* amorphous SiO2 with 4.1 OH per nm², MoO2Cl2 adsorbed on a full inhibitor layer of aniline (bound by aniline + OH* → C6H6N* + H2O; 3.4 per nm²), 1.45 nm² cell, gas at 10 Pa: transition-state theory on HSE06-D3(BJ)//r2SCAN+rVV10 (remark: not checked against measurements; one patch of a glass that a learned potential made; the slab has a lower form; with estimated vibrations) log10 of the equilibrium fractional coverage by the intact molecule, ignoring reactions (400 °C) -8.2
* clean TiN(100), bis(cyclopentadienyl)ruthenium adsorbed on a full inhibitor layer of acetic acid (bound by AcOH → C2H3O2* + ½ H2; 5.6 per nm²), less one molecule per cell,, in-plane cell area 1.78 nm², pressure of the gas 10 Pa: transition-state theory on optB88-vdW//r2SCAN+rVV10 (remark: not checked against measurements; with estimated vibrations) log10 of the equilibrium fractional coverage by the intact molecule, ignoring reactions (250 °C) -1.4
* clean copper (111) surface, tricarbonyl(2,3-dimethylbutadiene)ruthenium adsorbed on a full inhibitor layer of acetylacetone (enol) (bound by Hacac → C5H7O2* + ½ H2; 2.7 per nm²), in-plane cell area 1.48 nm², pressure of the gas 10 Pa: transition-state theory on rev-vdW-DF2//r2SCAN+rVV10 (remark: not checked against measurements; the inhibitors move aside, over an unknown barrier; with estimated vibrations) log10 of the equilibrium fractional coverage by the intact molecule, ignoring reactions (250 °C) -11.0
* bare Ru(0001), tricarbonyl(1,3-cyclohexadiene)ruthenium adsorbed on a full inhibitor layer of butylphosphonic acid (bound by BuPO3H2 → PC4H10O3* + ½ H2; 5.7 per nm²), 1.57 nm² cell, gas at 10 Pa: transition-state theory on r2SCAN+rVV10 (remark: not checked against measurements; the reference layer relaxed to a lower form; with estimated vibrations) log10 of the equilibrium fractional coverage by the intact molecule, ignoring reactions (250 °C) -9.3
* amorphous HfO2 with 6.7 OH per nm², methoxo(methyl)bis(methylcyclopentadienyl)hafnium adsorbed on a full inhibitor layer of (dimethylamino)trimethylsilane (bound by SiMe3(NMe2) + H* → SiC3H9* + C2H7N; 2.5 per nm²), less one molecule per cell,, 1.19 nm² cell, gas at 10 Pa: transition-state theory on HSE06-D3(BJ)//r2SCAN+rVV10 (remark: not checked against measurements; one patch of a glass that a learned potential made; with estimated vibrations) log10 of the equilibrium fractional coverage by the intact molecule, ignoring reactions (250 °C) -2.5
* amorphous Al2O3 with 7.2 OH per nm², MoO2Br2 adsorbed on a full inhibitor layer of aniline (bound by aniline + OH* → C6H6N* + H2O; 4.5 per nm²), less one molecule per cell,, 1.11 nm² cell, gas at 10 Pa: transition-state theory on HSE06-D3(BJ)//r2SCAN+rVV10 (remark: not checked against measurements; one patch of a glass that a learned potential made; the slab has a lower form; with estimated vibrations) log10 of the equilibrium fractional coverage by the intact molecule, ignoring reactions (400 °C) -7.1
* clean tungsten (110) surface, pentakis(dimethylamido)tantalum adsorbed on a full inhibitor layer of (dimethylamino)trimethylsilane (bound by SiMe3(NMe2) → SiC5H14N* + ½ H2; 2.0 per nm²), in-plane cell area 1.48 nm², pressure of the gas 10 Pa: transition-state theory on r2SCAN+rVV10 (remark: not checked against measurements; with estimated vibrations) log10 of the equilibrium fractional coverage by the intact molecule, ignoring reactions (250 °C) -10.6
* clean molybdenum (110) surface, bis(ethylcyclopentadienyl)ruthenium adsorbed on a full inhibitor layer of (dimethylamino)trimethylsilane (bound by SiMe3(NMe2) → SiC5H14N* + ½ H2; 2.0 per nm²), less one molecule per cell,, in-plane cell area 1.54 nm², pressure of the gas 10 Pa: transition-state theory on r2SCAN+rVV10 (remark: not checked against measurements; with estimated vibrations) log10 of the equilibrium fractional coverage by the intact molecule, ignoring reactions (250 °C) 0.0
* amorphous Si$_{3}$N$_{4}$ surface with 4.3 NH$_{2}$ nm⁻² and 4.3 NH nm⁻², tricarbonyl(trimethylenemethane)ruthenium adsorbed on a full inhibitor layer of butanoic acid (bound by nPrCOOH + NH2* → C4H7O2* + NH3; 4.3 per nm²), in-plane cell area 1.16 nm², pressure of the gas 10 Pa: transition-state theory on r2SCAN+rVV10 (remark: not checked against measurements; one patch of a glass that a learned potential made; the slab has a lower form; with estimated vibrations) log10 of the equilibrium fractional coverage by the intact molecule, ignoring reactions (250 °C) -9.1
* hydroxylated m-ZrO$_{2}$($\bar{1}$11) surface (4.5 bridging OH/nm²), bis(ethylcyclopentadienyl)ruthenium adsorbed on a full inhibitor layer of butanethiol (bound by BuSH + OH* → C4H9S* + H2O; 3.0 per nm²), less one molecule per cell,, in-plane cell area 1.33 nm², pressure of the gas 10 Pa: transition-state theory on optB88-vdW//r2SCAN+rVV10 (remark: not checked against measurements; with estimated vibrations) log10 of the equilibrium fractional coverage by the intact molecule, ignoring reactions (250 °C) -2.3